Calculated properties

Q: What does DFT (r2SCAN) give for a neutral missing hafnium atom in Hf2CSn MAX phase (32-atom cell, from the pure elements)?
A: The defect formation energy is 3.66 eV.

Task: estimate the PBEsol+D3(BJ) result for a neutral O vacancy (site 7 of 8) in Ge2SnSiO8 (P1) (36-atom cell, from the pure elements) (remark: doubtful: it includes the strain energy of another functional's geometry).
Answer: defect formation energy 3.38 eV